Formula, Symmetry, System, Theory, Result, observed
K2NaAlAs2, Ibam, -, r²SCAN+rVV10, density 2.89 g/cm³; formation energy ΔE_cp relative to the most competing phases -64 meV per atom; atomization energy per atom 2.87 eV per atom, "density = 2.85 g/cm³ (orthorhombic, X-ray density)"
B2 IrY, -, -, r2SCAN meta-GGA, density 11.70 g/cm³; formation energy ΔE_cp relative to the most competing phases 0 meV per atom; atomization energy per atom 6.48 eV per atom; density of states at the Fermi energy 0.25 per eV per atom, -
trigonal Al2TmGe2, #164, -, r2SCAN meta-GGA, density 6.07 g/cm³; formation energy ΔE_cp relative to the most competing phases -6 meV per atom; density of states at the Fermi energy 0.27 per eV per atom, -
cubic MnSb3 (100) surface, #204, -, r2SCAN meta-GGA, workfunction 4.75 eV, -
cubic perovskite strontium ferrate(IV), -, -, "Meep, on r²SCAN", wire-grid PER at 248 nm 3.4 dB; wire-grid polarizer transmittance at 248 nm 57 %, -
monoclinic Ba(N3)2 (barium diazide), #11, (001) surface, r2SCAN meta-GGA, ionization energy 6.13 eV, -
monoclinic NbMg2N3, #14, -, HSE06 hybrid DFT, net magnetization 0.00 μ_B/atom, -
perovskite RhCaO3, #62, -, r2SCAN meta-GGA, shear elastic modulus 76 GPa; modulus of elasticity 201 GPa, -